DFT results

RPBE predicts that Co diffusion along the coincidence interface of Cu(111) with C-terminated 3C-SiC(-1-1-1) (lattices matched 13:9 by surface cells, in-plane rotation 13.9°, SiC lattice strained to fit by -1.4% and -1.4%) (remark: the same calculation in r2SCAN missed its lab check; an idealized interface) has a segregation energy referenced to the solute's lowest-energy site in bulk Cu (negative values favor segregation) of -0.16 eV.
RPBE predicts that C diffusion along the Σ11 (332)[1-10] symmetric tilt grain boundary in fcc Cu (remark: the same calculation in r2SCAN missed its lab check) has a segregation energy referenced to the solute's lowest-energy site in bulk Cu (negative values favor segregation) of -0.64 eV.
PBEsol gives N diffusion along the coincidence interface of Cu(111) with Ti-terminated TiN(111) (matched at 4:3 surface cells, rotated by 30°, TiN strained by -2.4% and -2.4%) (remark: the same calculation in r2SCAN missed its lab check; an idealized interface) a segregation energy referenced to the solute's lowest-energy site in bulk Cu (negative values favor segregation) of -3.01 eV.
r2SCAN+rVV10 gives Cl diffusion along the coincidence interface of Cu(111) with two sheets of 2H-MoS2 (lattices matched 19:12 by surface cells, in-plane rotation 6.6°, MoS2 lattice strained to fit by -0.2% and -0.2%) (remark: the same calculation in r2SCAN missed its lab check; an idealized interface) a segregation energy referenced to the solute's lowest-energy site in bulk Cu (negative values favor segregation) of -1.54 eV.
PBEsol predicts that N diffusion along the coincidence interface of Cu(111) with Ti(0001) (surface cell ratio 4:3, misorientation 30°, Ti strain ε1 = -0.6%, ε2 = -0.6%) (remark: the same calculation in r2SCAN missed its lab check; an idealized interface; metastable, as the host can rebuild around the defect; the defect probably lies lower away from the interface) has a segregation energy referenced to the solute's lowest-energy site in bulk Cu (negative values favor segregation) of -3.69 eV.
PBEsol gives Hf diffusion along the coincidence interface of Cu(111) with bcc Ta(110) (surface cell ratio 14:10, misorientation 10.2°, Ta strain ε1 = 3.1%, ε2 = -2.7%) (remark: the same calculation in r2SCAN missed its lab check; an idealized interface) a segregation energy referenced to the solute's lowest-energy site in bulk Cu (negative values favor segregation) of -0.37 eV.
RPBE gives In diffusion along the coincidence interface of Cu(111) with Ru(0001) (surface cell ratio 13:12, misorientation 16.1°, Ru strain ε1 = -2.7%, ε2 = -2.7%) (remark: the same calculation in r2SCAN missed its lab check; an idealized interface) a segregation energy referenced to the solute's lowest-energy site in bulk Cu (negative values favor segregation) of -0.37 eV.
RPBE gives B diffusion along the coincidence interface of Cu(111) with N-terminated WC-type TaN(0001) (matched at 4:3 surface cells, rotated by 30°, TaN strained by -0.6% and -0.6%) (remark: the same calculation in r2SCAN missed its lab check; an idealized interface) a segregation energy referenced to the solute's lowest-energy site in bulk Cu (negative values favor segregation) of -1.07 eV.